1. hexagonal Cu9LaMg2 [#194], DFT-r2SCAN optimised crystal structure: r2SCAN + spin-orbit coupling mean Fermi velocity 4.70 ×10⁵ m/s
2. L12 Pt3Sc, DFT-r2SCAN optimised crystal structure: r2SCAN + spin-orbit coupling mean Fermi velocity 4.74 ×10⁵ m/s
3. orthorhombic IrSiY [#62], r2SCAN cell and atomic positions, with c > a > b: DFT (r2SCAN) mean Fermi velocity 4.00 ×10⁵ m/s
4. L21 AlCu2Ti, DFT-r2SCAN optimised crystal structure: DFT (r2SCAN) mean Fermi velocity 5.51 ×10⁵ m/s
5. Ni3Sn2 [Pnma], r2SCAN structure, axes b < a < c: LAK mean Fermi velocity 4.04 ×10⁵ m/s
6. niobium tin carbide MAX phase, DFT-r2SCAN optimised crystal structure: r2SCAN + spin-orbit coupling mean Fermi velocity 7.07 ×10⁵ m/s
7. orthorhombic GaLuPt [#62], r2SCAN cell and atomic positions, with c > a > b: DFT (r2SCAN) mean Fermi velocity 6.02 ×10⁵ m/s
8. cubic zirconium dodecaboride [#225], DFT-r2SCAN optimised crystal structure: DFT (r2SCAN) mean Fermi velocity 11.8 ×10⁵ m/s
9. tetragonal B2Hf3Ir5 [#127], DFT-r2SCAN optimised crystal structure: DFT (PBEsol) mean Fermi velocity 7.09 ×10⁵ m/s
10. orthorhombic CoSiTa [#62], r2SCAN cell and atomic positions, with c > a > b: r2SCAN + spin-orbit coupling mean Fermi velocity 2.26 ×10⁵ m/s
11. tetragonal palladous oxide, DFT-r2SCAN optimised crystal structure: r2SCAN + spin-orbit coupling (remark: it has a gap, or nearly one, in some functional, so may be no metal) mean Fermi velocity 2.33 ×10⁵ m/s
12. D022 vanadium trialuminide, DFT-r2SCAN optimised crystal structure: hybrid DFT (HSE06) (remark: its Fermi surface is small, so slight doping could change this greatly) mean Fermi velocity 3.44 ×10⁵ m/s
13. Ca2Pd2In [C2/c], r2SCAN structure, axes b < c < a: hybrid DFT (HSE06) mean Fermi velocity 6.84 ×10⁵ m/s
14. NiAs-type RhBi [P63/mmc], r2SCAN structure: LAK (remark: the lattice has imaginary phonons at 295 K in one or more functionals) mean Fermi velocity 8.16 ×10⁵ m/s
15. cubic elemental lead [#225], DFT-r2SCAN optimised crystal structure: LAK mean Fermi velocity 14.8 ×10⁵ m/s
16. hexagonal AlHfPt [#190], DFT-r2SCAN optimised crystal structure: LAK mean Fermi velocity 2.63 ×10⁵ m/s
17. Heusler ScPd2Sn [Fm-3m], r2SCAN structure: hybrid DFT (HSE06) mean Fermi velocity 7.11 ×10⁵ m/s
18. hexagonal BeSiZr [#194], DFT-r2SCAN optimised crystal structure: DFT (PBEsol) mean Fermi velocity 5.45 ×10⁵ m/s
19. cubic palladium triphosphide [#204], DFT-r2SCAN optimised crystal structure: DFT (r2SCAN) mean Fermi velocity 3.14 ×10⁵ m/s
20. orthorhombic Ge7Re3 [#63], r2SCAN-optimized geometry with lattice parameters a < b < c: LAK mean Fermi velocity 2.87 ×10⁵ m/s
21. cubic AsPdSe [#198], DFT-r2SCAN optimised crystal structure: DFT (r2SCAN) mean Fermi velocity 4.46 ×10⁵ m/s
22. hexagonal Pt3Tl2 [#194], DFT-r2SCAN optimised crystal structure: hybrid DFT (HSE06) mean Fermi velocity 6.60 ×10⁵ m/s
23. rock-salt YAs [Fm-3m], r2SCAN structure: DFT (PBEsol) mean Fermi velocity 7.00 ×10⁵ m/s
24. tetragonal Be12Co [#139], DFT-r2SCAN optimised crystal structure: hybrid DFT (HSE06) mean Fermi velocity 6.83 ×10⁵ m/s
25. Zr6CuBi2 [P-62m], r2SCAN structure: DFT (r2SCAN) mean Fermi velocity 3.03 ×10⁵ m/s
26. C14 Be2Re, DFT-r2SCAN optimised crystal structure: LAK mean Fermi velocity 6.69 ×10⁵ m/s
27. orthorhombic B4Rh8Zn5 [#65], relaxed using the r2SCAN functional, c the shortest axis and b the longest: hybrid DFT (HSE06) mean Fermi velocity 7.19 ×10⁵ m/s
28. hexagonal LaNiZn [#189], DFT-r2SCAN optimised crystal structure: hybrid DFT (HSE06) mean Fermi velocity 4.75 ×10⁵ m/s
29. tetragonal BaNi2As2 [I4/mmm], r2SCAN structure: LAK mean Fermi velocity 4.97 ×10⁵ m/s
30. LaAl4 [I4/mmm], r2SCAN structure: DFT (r2SCAN) mean Fermi velocity 6.92 ×10⁵ m/s
31. CuAu-type BiLi, DFT-r2SCAN optimised crystal structure: DFT (PBEsol) mean Fermi velocity 14.4 ×10⁵ m/s
32. orthorhombic Ni5P3Sr [#63], r2SCAN-relaxed structure, a < c < b: r2SCAN + spin-orbit coupling mean Fermi velocity 2.97 ×10⁵ m/s